Simulation summary

Task: estimate the HISS+SOC result for BaCaMo₄O₈ [Amm2, No. 38].
Answer: mean density of states in a window of roughly ±0.4 eV centred on EF 0.205 states/eV per atom